DFT results

CH₃N(CH₃)CH₂CH₂NCH₂ on the Al-terminated (101̄1) surface of Ni₂Al₃ was studied in detailed balance with unit sticking on r2SCAN+rVV10//rev-vdW-DF2 (remark: the same calculation in rev-vdW-DF2 missed its lab check on binding energies), where its log10 of the desorption rate constant in s⁻¹ (200 °C) equals -14.7, its log10 of the desorption rate constant in s⁻¹ (300 °C) equals -8.6 and its log10 of the desorption rate constant in s⁻¹ (400 °C) equals -4.4.
cyclo[CH2CH2CH2CHCH] adsorbed on Rh(100) was studied in detailed balance with unit sticking on rev-vdW-DF2 (remark: this method missed its lab check on binding energies), where its log10 of the desorption rate constant in s⁻¹ (200 °C) equals 0.5, its log10 of the desorption rate constant in s⁻¹ (300 °C) equals 3.4 and its log10 of the desorption rate constant in s⁻¹ (400 °C) equals 5.5.
Within detailed balance with unit sticking on r2SCAN+rVV10//rev-vdW-DF2, CH₃CH(CH₃)CH₃ on the Al-terminated (100) surface of NiAl (remark: the same calculation in rev-vdW-DF2 missed its lab check on binding energies) is found to have a log10 of the desorption rate constant in s⁻¹ (200 °C) of 11.4, a log10 of the desorption rate constant in s⁻¹ (300 °C) of 11.9 and a log10 of the desorption rate constant in s⁻¹ (400 °C) of 12.3.